Simulation summary

(11-20) wurtzite ZnS surface, 3.8 Å film by HSE06@PBE => ionization potential 7.15 eV [observed: ZnS (phase not stated): ionisation energy 7.5 eV]
GaTeCl (Pnnm), sheet, 3 layers by HSE06@PBE => ionization potential 6.97 eV
GaGeTe, sheet by GGA-PBE => ionization potential 4.88 eV
WMo2S3Se3 (Cm), sheet, 2 layers by PBE+D3(BJ) (remark: doubtful) => ionization potential 4.88 eV
2H-WSSe (P6_3mc), sheet, 1 layer by PBE+D3(BJ) (remark: doubtful) => ionization potential 5.73 eV
MoSeTe (P6_3mc), sheet, 2 layers by PBE0 (remark: doubtful) => ionization potential 4.74 eV
MgZnO2 (P3m1), (11-20) surface, 6.5 Å film by HSE06@PBE => ionization potential 7.27 eV
(11-20) wurtzite AlSb surface, 4.4 Å film by r²SCAN => ionization potential 5.55 eV [observed: AlSb (phase not stated): ionisation energy 5.22 eV (photothreshold)]
(11-20) Al4P2AsSb surface (R3m), 8.1 Å film by r2SCAN+D3(BJ) => ionization potential 5.40 eV
TiHfS4, sheet by GGA-PBE => ionization potential 6.12 eV
BiSnSbTe4 (R3m), sheet, 1 layer by HSE06 (remark: doubtful) => ionization potential 5.22 eV
(11-20) Cd4CsP3 surface (R-3m), 10.9 Å film by r2SCAN+D3(BJ)-ATM => ionization potential 4.10 eV
sinoite (Si2N2O), (010) face, 5.5 Å film by GGA-PBE => ionization potential 6.36 eV
Al4In2Te3Se3, sheet by PBE+D3(BJ) (remark: doubtful) => ionization potential 5.21 eV
(110) tetragonal zircon VBiO4 surface, 10.5 Å film by GGA-PBE => ionization potential 7.66 eV
(001) GeSiO4 surface (P2_1/c), 9.4 Å film by r²SCAN => ionization potential 7.45 eV